Crystal, Symmetry, System, Method, Result
tetragonal FeMn4Ti5, No. 123, "(101) face, 8.6-Å-thick slab", DFT-PBEsol, density of electronic states g(E) within roughly 0.2 eV on either side of the Fermi level 0.876 states/eV per atom; spin polarization near E_F -23.18 %; largest local spin magnetic moment μ_spin 3.389 μB
orthorhombic Cu5CoY6, No. 71, "(001) face, 14.4-Å-thick slab", DFT-HSE06, density of electronic states g(E) within roughly 0.2 eV on either side of the Fermi level 0.573 states/eV per atom